We ran PBE+D3 on InAlBi2 in R3m (on the lattice of InAlSb2) and found that its G_Hill is 17.49 GPa, its Young's modulus (Voigt–Reuss–Hill average) is 47.63 GPa, its second-order elastic constant C11 is 84.27 GPa, its second-order elastic constant C12 is 46.84 GPa, its second-order elastic constant C13 is 40.88 GPa and its second-order elastic constant C33 is 91.09 GPa.

We ran PBEsol on orthorhombic lead(II) fluoride (-0.5% biaxial strain in the (010) plane) and found that its electron band mass is 0.88 m_0.